Calculated properties

Compound, Symmetry, Case, Method, Remark, net magnetic moment μ [μB per atom]
manganese iridium phosphide (Mn4Ir7P6), I4/mmm, -, DFT-PBE, -, 0.00
PbCaFeBiO6, F-43m, -, DFT-PBE, -, 0.29
cesium copper fluoride (Cs3CuF5), P4/mbm, "+3% uniaxial deformation along [110], cell otherwise fixed", PBEsol+U, -, 0.11
Co3Ni2Cu, P-3m1, -, rSCAN, -, 1.14
half-Heusler DyPtBi, -, -, LDA+U, -, 1.64
LaBiFe2O6, R32, -2.4% biaxial strain in the (0001) plane, DFT (r2SCAN), -, 0.79
Ir-Co-Al compound IrCo2Al, Immm, -, DFT (LDA), -, 0.79
ordered NbMo0.5W0.5Fe4, P3m1, -, DFT-PBEsol, doubtful, 0.25
Mn, Im-3m, -, BLYP, not the ground state, 0.93
Ir-Co compound IrCo7, Fmmm, -, DFT (r2SCAN), -, 1.73
titanium vanadium sulfide (TiVS4), -, 2D slab, DFT-PBEsol, -, 0.12
VHfS2Se2, -, "2D slab, under an in-plane biaxial strain of +1.5%", DFT-PBEsol, -, 0.18
CaCu5-type LaNi5, -, -1.6% equibiaxial strain in (0001), DFT-PBEsol, -, 0.23
strontium lanthanum iron oxide (Sr2LaFeO6), R-3, -, DFT-PBE, -, 0.30
Ni3Ge3Si4, Im-3m, -, DFT-PBE, -, 0.00
corundum V2O3, R-3c, -2% biaxial strain in the (10-10) plane, DFT-PBEsol, -, 0.43